We ran r²SCAN + spin-orbit coupling on InSiP3 [Pnma, orthorhombic] and found that its valence-band spin splitting is 0.00 meV, its valence-band spin-splitting strength α_v is 0.00 eV Å, its spin-splitting energy ΔE (CB) is 0.00 meV and its spin-splitting parameter α of the conduction band is 0.00 eV Å.